Calculated properties

Mg3Al2Se6 (space group R-3m, No. 166), temperature: 300; r2SCAN+rVV10; average lattice thermal conductivity κL at 300 K without isotope scattering (Boltzmann transport equation, r2SCAN): 5.14 W/m·K; four-phonon contribution to the total scattering rate of heat-carrying phonons at 300 K (BTE, r2SCAN): 7.6 %; mean free path above which phonons carry half of the heat at 300 K (Boltzmann transport, r²SCAN): 27.2 nm
CuPS (space group Pnma, No. 62); r2SCAN+rVV10 (remark: without scattering by electrons); average lattice thermal conductivity κL at 300 K without isotope scattering (Boltzmann transport equation, r2SCAN): 11.16 W/m·K